Simulation summary

## tungsten nitride (W₂N₃) in P6₃/mmc, substitutional Cr impurity at the W site, on 1 of 16 sublattice sites
optB88-vdW results
near-Fermi-level density of states (DOS, window half-width ≈ 0.4 eV): 0.420 states/eV per atom

## FeCo4Ni3 in R3m, (11-20) surface, 4.9 Å film
GAM results
total magnetic moment per atom: 1.54 μB per atom

## In₆N₂PAs₃ in P1, neutral antisite P on the As sublattice (site 2 of 3), vs. pure elements, 24 atoms/cell
MACE-MPA-0 (machine-learned potential) results
formation energy: 0.05 eV

## tantalum niobium tungsten carbide (TaNb₂WC₄) in R3m, (11-20) slab, 6.3 Å slab
HSEsol results
work function Φ: 4.23 eV

## BaMg, (101) film, about 12 Å thick, with Sr for the outermost Ba
hybrid DFT (HSE06) results
calculated band gap: 0.00 eV

## MoVS₂Se₂ in P-6m2, substitutional Sb impurity at the Mo site, on 1 of 4 sublattice sites
rVV10 results
near-Fermi-level density of states (DOS, window half-width ≈ 0.4 eV): 0.557 states/eV per atom
spin polarisation near the Fermi level: -19.72 %
maximum local spin moment: 0.741 Bohr magnetons

## Ti-Nb-Co compound Ti₂NbCo₃ in Imma, neutral antisite Co on the Ti sublattice (12-fold site), 24-atom host supercell
MVS results
near-Fermi-level density of states (DOS, window half-width ≈ 0.4 eV): 0.849 states/eV per atom
spin polarisation near the Fermi level: -6.28 %
total magnetic moment per cell: 9.418 Bohr magnetons
maximum local spin moment: 1.745 Bohr magnetons

## cesium rubidium indium iodide (Cs₂RbInI₄) in P2/m, substitutional Te impurity at the I site (next to 3 Cs, 1 In and 2 Rb), on 1 of 16 sublattice sites
DFT (r2SCAN) results
total magnetic moment per cell: 1 Bohr magnetons
maximum local spin moment: 0.255 Bohr magnetons